Computed values

With r2SCAN meta-GGA, we obtain for nickel ruthenium silicide (Ni₃RuSi₄) [Pm] a shear modulus G of 108 GPa and a modulus of elasticity of 275 GPa.
With r2SCAN meta-GGA, we obtain for Y₃₁WAg₃₂ intermetallic [Im3̄m] a shear modulus G of 27 GPa and a modulus of elasticity of 71 GPa.
Calculations on LaAsO₃ [P2₁/m] with r2SCAN meta-GGA yield a shear modulus G of 47 GPa and a modulus of elasticity of 124 GPa.
With r2SCAN+U, we obtain for Ca₅Co₃Si₄O₁₆ [P1̄] a shear modulus G of 52 GPa and a modulus of elasticity of 134 GPa.
Calculations on Heusler ThAu₂In with DFT (PBEsol) yield a shear modulus G of 25 GPa and a modulus of elasticity of 71 GPa.
With DFT-LDA, we obtain for Y₃₁TiAg₃₂ intermetallic [Im3̄m] a shear modulus G of 32 GPa and a modulus of elasticity of 86 GPa.
Calculations on CdAlSbS [R3m] with r2SCAN+rVV10 yield a shear modulus G of 24 GPa and a modulus of elasticity of 64 GPa.
With r2SCAN meta-GGA, we obtain for TiTa₃Nb₆ intermetallic [P2₁/m] a shear modulus G of 36 GPa and a modulus of elasticity of 102 GPa.
Calculations on Sr2Ca2In2N [I41/amd] with r2SCAN meta-GGA yield a shear modulus G of 32 GPa and a modulus of elasticity of 77 GPa.
Calculations on NaCu₆In₆ intermetallic [Immm] with r2SCAN meta-GGA yield a shear modulus G of 33 GPa and a modulus of elasticity of 87 GPa.
With r2SCAN+rVV10, we obtain for Ge7OsTe16 [I-4] a shear modulus G of 13 GPa and a modulus of elasticity of 32 GPa.
Calculations on beta-PbTeO₃ with r2SCAN meta-GGA yield a shear modulus G of 21 GPa and a modulus of elasticity of 53 GPa.
With r2SCAN meta-GGA, we obtain for BaPtSn intermetallic [P2₁3] a shear modulus G of 18 GPa and a modulus of elasticity of 48 GPa.
Calculations on Pb₂TeO₅ [C2/c] with r2SCAN meta-GGA yield a shear modulus G of 35 GPa and a modulus of elasticity of 92 GPa.
Calculations on lanthanum scandium copper silicide (LaScCu₂Si₂) [P3̄m1] with r2SCAN meta-GGA yield a shear modulus G of 64 GPa and a modulus of elasticity of 159 GPa.
With r2SCAN meta-GGA, we obtain for Hf₃In₄ intermetallic [P4/mbm] a shear modulus G of 41 GPa and a modulus of elasticity of 107 GPa.
Calculations on yttrium carbide (Y₅C) [R3̄m] with r2SCAN meta-GGA yield a shear modulus G of 23 GPa and a modulus of elasticity of 59 GPa.
With r2SCAN meta-GGA, we obtain for Ca₂AlO₃I [P4/nmm] a shear modulus G of 29 GPa and a modulus of elasticity of 71 GPa.
Calculations on P₄S₄ [P2₁/c] with r2SCAN+rVV10 yield a shear modulus G of 8 GPa and a modulus of elasticity of 20 GPa.
Calculations on Ti2CSb [P63/mmc] with r2SCAN meta-GGA yield a shear modulus G of 54 GPa and a modulus of elasticity of 143 GPa.
With r2SCAN meta-GGA, we obtain for Ag₃SF [R3] a shear modulus G of 11 GPa and a modulus of elasticity of 29 GPa.
With r2SCAN+rVV10, we obtain for lead titanium oxide (PbTiO₄) [P4/n] a shear modulus G of 24 GPa and a modulus of elasticity of 66 GPa.
With r2SCAN meta-GGA, we obtain for lanthanum nickel silicide (La₃Ni₄Si₄) [Immm] a shear modulus G of 42 GPa and a modulus of elasticity of 113 GPa.
Calculations on Cu₂GaAlSe₂S₂ [C2] with r2SCAN+rVV10 yield a shear modulus G of 35 GPa and a modulus of elasticity of 91 GPa.